Computed values

- an adatom of Pt on free-standing monolayer arsenene (buckled honeycomb): DFT-HSE06 (remark: the same atoms are lower as another defect; such sites, shapes and spins missed their lab check) out-of-plane height of Pt above the monolayer's outer atomic plane in the 0 charge state 1.14 Å, Bader charge on Pt (q = 0) -0.41 e, net spin magnetic moment (q = -1) 1 μ_B, nearest-neighbour Pt–As distance in charge state -1 2.30 Å, out-of-plane height of Pt above the monolayer's outer atomic plane in the -1 charge state 0.73 Å, Bader charge on Pt (q = -1) -0.49 e